First-principles data

## α-cristobalite SiO₂(101) surface with 4.9 NH₂ groups per nm², etch step (*O)3Si(NH2) + HF(g) + H2O(g) → (*O)2SiF(NH2) + *OH + H2O(g) (HF breaking the Si-O back bond, with H2O as the proton's relay), simulation cell of 1.63 nm²
r²SCAN+rVV10 results
remark: the surface is metastable, as it has a lower form
ΔZPE‡ (relative to the adsorbed state): -0.09 eV
zero-point vibrational energy (ZPVE) contribution to the transition state energy relative to isolated reactants: 0.12 eV
zero-point energy correction to the co-adsorption energy of the two reactant molecules: 0.20 eV
zero-point contribution to ΔE_rxn from separated reactants to separated products: 0.13 eV

## (2×1) Si(100) with one fluorine atom chemisorbed on each atom of the surface dimers, etch step Br2(g) → Br (on a further Si) + Br (on a further Si), with the surface's Si-Si parted (the first reaction of Br2 near the Si-Si back bond of (*Si)SiF3; once the site has reacted with 2 F2), simulation cell of 1.18 nm²
r²SCAN+rVV10 results
ΔZPE‡ (relative to the adsorbed state): -0.01 eV
zero-point vibrational energy (ZPVE) contribution to the transition state energy relative to isolated reactants: 0.00 eV
vibrational zero-point correction to ΔE_ads of the unreacted molecule: 0.01 eV
ΔE_ZPE for forming the product from the separated reactants: 0.03 eV

## Ge(110), with one H on each top Ge atom, etch step (*Ge)(*GeH)2GeCl + HCl(g) → (*GeH)2GeCl2 + *GeH (HCl breaking the Ge-Ge back bond), 1.36 nm² cell
r²SCAN+rVV10 results
ΔZPE‡ (relative to the adsorbed state): -0.04 eV
zero-point vibrational energy (ZPVE) contribution to the transition state energy relative to isolated reactants: -0.01 eV
vibrational zero-point correction to ΔE_ads of the unreacted molecule: 0.03 eV
ΔE_ZPE for forming the product from the separated reactants: 0.04 eV